According to N12, a neutral argon interstitial in MgH4O2Br2 (#12) (27-atom supercell, elemental reference states) has a defect formation energy of 1.00 eV.
At the PBEsol level, a neutral indium antisite on the antimony site (site 7 of 7) in Ga6InSb7 (#1) (28-atom supercell, elemental reference states) (remark: doubtful) shows a defect formation energy of 1.22 eV.
According to r2SCAN, a neutral Cu vacancy in Ba2CuO2F2 (I4/mmm) (35-atom cell, from the pure elements) has a defect formation energy of 1.24 eV.
According to WC, a neutral phosphorus vacancy (site 1 of 2) in AlGa5P2As4 (#156) (36-atom supercell, elemental reference states) (remark: doubtful: it includes the strain energy of another functional's geometry) has a defect formation energy of 3.20 eV.
At the r2SCAN+SOC level, a neutral arsenic vacancy (next to 2 As and 1 Pd) in Pd2Ca3As4 (#12) (36-atom supercell, elemental reference states) (remark: doubtful: it includes the strain energy of another functional's geometry) shows a defect formation energy of 1.00 eV.
According to rVV10, a neutral zinc vacancy in ZnO (zinc(II) oxide) (#61) (32-atom simulation cell, Zn-rich chemical potentials) (remark: doubtful: it includes the strain energy of another functional's geometry) has a defect formation energy of 5.31 eV.
According to r2SCAN+D3(BJ), a neutral N interstitial in ZnGa3Al12 (P4/mmm) (32-atom cell, from the pure elements) (remark: doubtful: it includes the strain energy of another functional's geometry) has a defect formation energy of -0.65 eV.
At the vdW-DF-C09 level, a neutral carbon vacancy (site 2 of 4) in MoSi3C4 (#1) (32-atom supercell, elemental reference states) (remark: doubtful: it includes the strain energy of another functional's geometry) shows a defect formation energy of 1.22 eV.